First-principles data

At the r2SCAN level, NaTbO₂ (I4₁/amd) shows a field gradient Vzz (Na) of 2.34 ×10²¹ V/m², a field gradient's asymmetry (Na) of 0.00, a quadrupole coupling size (Na) of 5.89 MHz, a highest NQR line (Na) of 2.94 MHz, a field gradient Vzz (O) of -0.61 ×10²¹ V/m² and a field gradient's asymmetry (O) of 0.96. According to r2SCAN, Hf₃Pd₁₂Zn (P4/mmm) has a colour CIELAB (L*) of 82, a colour CIELAB (a*) of -2, a colour CIELAB (b*) of -1 and a colour CIELAB (C*) of 3. According to r2SCAN, CaIn₃ (I4/mmm) has a reflectance (450 nm) of 73 %, a reflectance (550 nm) of 77 %, a reflectance (633 nm) of 79 % and a reflectance (650 nm) of 80 %. At the r2SCAN+rVV10 level, C4H10Cl2NOP (P21/c) shows an electrons per atom (filled shells, C 2p) of 3.2, a band centre from the valence band top (filled shells, C 2p) of -3.70 eV, an electrons per atom (filled shells, H 1s) of 0.7, a band centre from the valence band top (filled shells, H 1s) of -4.90 eV, an electrons per atom (filled shells, P 3p) of 1.4 and a band centre from the valence band top (filled shells, P 3p) of -5.56 eV. At the r2SCAN+U level, CoAsO₄ (I4₁md) shows an elastic constant (C11) of 528 GPa, an elastic constant (C12) of 4.7 GPa, an elastic constant (C13) of 143 GPa, an elastic constant (C33) of 621 GPa, an elastic constant (C44) of 173 GPa and an elastic constant (C66) of 26.0 GPa. According to r2SCAN, Ba₃Al₂Ge₂ (C2/m) has a field gradient Vzz (Al) of 1.04 ×10²¹ V/m², a field gradient's asymmetry (Al) of 0.72, a quadrupole coupling size (Al) of 3.68 MHz, a highest NQR line (Al) of 1.02 MHz, a field gradient Vzz (Ge) of 11.2 ×10²¹ V/m² and a field gradient's asymmetry (Ge) of 0.50. According to r2SCAN, BaLa3 (R-3m) has a magnetic moment of 0.00 μB per atom. At the r2SCAN level, BaCu2Zn5 (Immm) shows a quadrupole coupling size (Cu) of 2.69 MHz and a highest NQR line (Cu) of 1.52 MHz. At the r2SCAN level, Ag₅Se₂F (Cm) shows a resistivity times mean free path along worst axis of 191 ×10⁻¹⁶ Ω m². Measurements on SnI2 (C2/m) find a formation enthalpy of -34.4 kcal/mol (298 K). According to r2SCAN+rVV10, tin(II) iodide (C2/m) has a formation energy of -0.52 eV per atom. At the r2SCAN level, La₂PdZrS₅ (Cmc2₁) shows a nearest neighbours (Pd–S) of 2.36 Å, a nearest neighbours (Zr–S) of 2.46 Å and a nearest neighbours (La–S) of 2.86 Å. According to r2SCAN + spin-orbit coupling, Bi2MgHfO6 (R3) has a r2SCAN gap with the coupling of 3.07 eV. At the r2SCAN level, ruthenium-99 Mössbauer spectra of TiV₂Ru₅B₂ (P4/mbm) shows a mean isomer shift against Ru metal of -0.08 mm/s. According to r2SCAN, Ba₂EuBiO₆ (P-1) has an electron effective mass of 4.90 electron masses. At the r2SCAN+rVV10 level, LaAtBr (Cmcm) shows a unscreened plasma energy of free electrons of 2.41 eV, a least unscreened plasma energy over polarisations of 0.36 eV, a lowest plasmon of 8.87 eV, an interband onset of 0.60 eV, a sunlight absorbed by an opaque piece of 76 % and a daylight through a 10 nm film of 82 %. According to r2SCAN, K₂TlZn₂F₇ (I4/mmm) has a volume of 14.8 Å³ per atom.